First-principles data

Calculations on Co2 Cu3 Pt4 [#12] with GAM yield an electronic density of states near the Fermi level (within about 0.4 eV) of 0.985 states/eV per atom, a spin polarization near EF of -67.00 % and a largest atomic spin magnetic moment of 2.093 μB.
Calculations on Al substituting for Mg in BaMg2Au4Zn [R-3m] (25% Al) with WC yield an electronic density of states near the Fermi level (within about 0.4 eV) of 0.391 states/eV per atom.
Calculations on a neutral Zn-on-Rh antisite in RhCu2Zn5 [C2/m] (32-atom cell) with HSE06 hybrid DFT yield an electronic density of states near the Fermi level (within about 0.4 eV) of 0.234 states/eV per atom.
Calculations on a neutral titanium interstitial (Tiᵢ) in Sc1 Ti3 [#194] (24-atom cell) with DFT (PBEsol) yield an electronic density of states near the Fermi level (within about 0.4 eV) of 1.243 states/eV per atom.
Calculations on N5 Ta3 V2 [#187] with HSE06 hybrid DFT yield an electronic density of states near the Fermi level (within about 0.4 eV) of 0.045 states/eV per atom.
Calculations on a neutral silver vacancy (V_Ag) in Ag1 Se3 Sn2 Te1 [#166] (28-atom cell) with DFT (PBEsol) yield an electronic density of states near the Fermi level (within about 0.4 eV) of 0.365 states/eV per atom.
With HSEsol, we obtain for Pd substituting for Al (next to 8 Al and 4 Rh) in Rh2Al5 [P63/mmc] (1 in 20) an electronic density of states near the Fermi level (within about 0.4 eV) of 0.252 states/eV per atom.
Calculations on PtNi3Si5 [P3m1] with optB88-vdW yield an electronic density of states near the Fermi level (within about 0.4 eV) of 0.297 states/eV per atom.